compound & symmetry & system & functional & remark & result \\
\hline
cubic Ir (iridium) & Fm-3m & vacancy-mediated Rh diffusion, on Ir's site, paired with a vacancy of Ir & DFT-r2SCAN & this method missed its lab check on differences between solutes & diffusion activation energy at the equilibrium vacancy concentration 4.30 eV; diffusion activation energy at constant vacancy concentration 2.65 eV \\
Al(iPr-amd) adsorbed on Al-terminated Ni2Al3(10-11) & - & iPr-amd: N,N'-diisopropylacetamidinate & rev-vdW-DF2 & - & longest intra-adsorbate C-N bond length 1.55 Å \\
SrTiO$_3$(001) (tetragonal, TiO$_2$-terminated), starting from the bare surface, with 7.4 O per square nanometre exchanged for 2 F apiece & - & reaction O(surface) + 2 HF(g) → 2 F(surface) + H2O(g), 1.21 nm² cell & rev-vdW-DF2//r2SCAN+rVV10 & not checked against measurements; a rebuilt layer, which a real surface needn't reach; the slab may be too thin & integral reaction energy at this coverage, averaged from zero coverage -1.96 eV; coverage-averaged reaction energy, 5.0 nm⁻² → this coverage -1.55 eV \\
a-Ga-Zn-O (cation ratio Ga:Zn = 1:2) & - & O atom (neighbours Zn at 1.93 Å (which has 4 O), Zn at 1.97 Å (4 O), Zn at 2.02 Å (4 O), Ga at 2.07 Å (5 O)), defect-free, quenched sample 7, 1 eV broadening, energy scale calibrated to ZnO's measured peak & r2SCAN with half a core hole & such values missed their lab check; a learned potential made the glass & oxygen K-edge photoabsorption onset (defined by σ reaching 0.25 Mb) 532.32 eV; centroid energy of the O K-edge absorption spectrum between 528 and 548 eV 538.92 eV; O K-edge XAS peak position (1st of 3 peaks) 534.2 eV; O K-edge absorption peak energy (2nd of 3 peaks) 536.4 eV; energy of the 3rd of 3 absorption maxima at the oxygen K edge 539.0 eV \\
amorphous In$_2$O$_3$ with one added Ta atom & - & charge +5, mean over cells & DFT-r2SCAN & a learned potential made the glass & Bader charge on the tantalum (Ta) atom before migration 3.01 e; total magnetic moment in the initial state of migration 0.0 μ_B; nearest-neighbor distance of Ta in the initial state of migration 1.86 Å; distortion energy of the amorphous matrix in the initial state of migration 9.52 eV \\
wurtzite aluminum nitride & - & nearest-neighbor C$_{\mathrm{N}}$–Be$_{\mathrm{Al}}$ pair, charge -1, spin 1/2, about C3v symmetry, nucleus: Be with 3 N at 1.77 Å, part of the defect, 2.2 Å from the atom with the most spin & PBEsol on HSE06 geometries & - & isotropic part of the beryllium-9 hyperfine coupling tensor -1.75 MHz; dipolar hyperfine coupling constant T of ⁹Be (A∥ = a$_{iso}$ + 2T) -2.03 MHz; e²qQ/h (⁹Be) 1.24 MHz; Voronoi spin population of the atom 0.088 electrons \\
unsupported (-111) nanosheet comprising 6 cationic layers of m-ZrO$_2$ (P21/c) & - & with 2 H2O taken up on each face, doped with 1 Ti for Zr per 44 Å² cell, dopants in the second cation layer & r2SCAN+rVV10 & not checked against measurements; sensitive to the arrangement of H & E$_{vac}$ offset change vs. undoped film (dopant-side face − far face) 0.19 eV \\
diamond-cubic Ge & Fd-3m & interstitial F next to interstitial O, at the measured lattice, charge +1, Cs symmetry, atom: the defect's F, with 2 Ge as neighbours & DFT-r2SCAN & - & ∠(Ge–F–Ge) 125 degrees \\